Computed values

Pd$_{3}$AuBi$_{6}$Sb$_{2}$ (palladium gold bismuth antimonide) (R-3) | r2SCAN+rVV10 | plasma energy ħω_p 3.75 eV | rms electron group velocity at E$_{F}$ 5.87 ×10⁵ m/s | interconnect figure of merit ρλ 22.0 ×10⁻¹⁶ Ω m² | smallest principal plasma frequency 3.62 eV | highest plasma frequency ω$_{p}$ in any direction 3.99 eV | ρλ product along the best axis 20.2 ×10⁻¹⁶ Ω m²